DFT results

Nb₂InB₂ [Cmmm] by hybrid DFT (HSE06) -> lowest zone-center optical phonon frequency (negative if imaginary) 88.85 cm^-1
Ir₄Ni₂AlIn₅ [I4/mmm] by MACE-MPA-0 (machine-learned potential) -> lowest zone-center optical phonon frequency (negative if imaginary) 60.54 cm^-1
Zn₆Te₅S [Cm], (001) biaxial strain, ε = +1% by rVV10 -> lowest zone-center optical phonon frequency (negative if imaginary) 27.71 cm^-1
ScAuO₂ [P6₃/mmc], (0001) biaxial strain, ε = -0.5% by DFT (PBEsol) -> lowest zone-center optical phonon frequency (negative if imaginary) 46.19 cm^-1, Tr(κL)/3 at 300 K 11.97 W m⁻¹ K⁻¹, basal-plane (⊥ c) lattice thermal conductivity at T = 300 K 10.63 W m⁻¹ K⁻¹, lattice thermal conductivity in the c direction at 300 K 14.67 W m⁻¹ K⁻¹, average lattice thermal conductivity of the isotopically pure crystal at 300 K 11.98 W m⁻¹ K⁻¹
KB2NbO6 [R-3] by N12 -> lowest zone-center optical phonon frequency (negative if imaginary) 102.0 cm^-1, mean clamped-ion dielectric constant 3.497, zero-frequency electronic refractive index (directional average) 1.870, extraordinary minus ordinary refractive index -0.369
Cs₂TiBr₄Cl₂ [I4/mmm] by DFT (PBEsol) -> lowest zone-center optical phonon frequency (negative if imaginary) 30.78 cm^-1, mean clamped-ion dielectric constant 3.833, zero-frequency electronic refractive index (directional average) 1.958
LaPdP [P63/mmc] by PET-OMat-S (machine-learned potential) -> lowest zone-center optical phonon frequency (negative if imaginary) 62.76 cm^-1
Ba₂NF [R3̄m] by PET-OMAD-S (machine-learned potential) -> lowest zone-center optical phonon frequency (negative if imaginary) 48.24 cm^-1
Ti3S2Se4 [P-3m1] by r²SCAN+rVV10 -> lowest zone-center optical phonon frequency (negative if imaginary) 24.96 cm^-1
Pt₃Au₂ [P3̄m1] by hybrid DFT (HSE06) -> lowest zone-center optical phonon frequency (negative if imaginary) 21.41 cm^-1
VMnGa [I4mm], +1.5% strain applied along the [001] axis by DFT (PBEsol) -> lowest zone-center optical phonon frequency (negative if imaginary) 184.9 cm^-1
Zr₃S₄Te₂ [P3m1], (0001) biaxial strain, ε = -1% by rVV10 -> lowest zone-center optical phonon frequency (negative if imaginary) 20.47 cm^-1